## interstitial C near the interface of nitrided SiO2 on 4H-SiC(11-20), 5.3 Å into the amorphous SiO2 from interface 2, bonded to 1 O + 1 Si at charge +2, bonded to 1 O + 2 Si at charge -1
HISS results
remark: one site in one model; one charge is only metastable; includes a wider rearrangement of the stack; the same calculation in HSE06 missed its lab check
0/-1 CTL referenced to the 4H-SiC VBM: 3.74 eV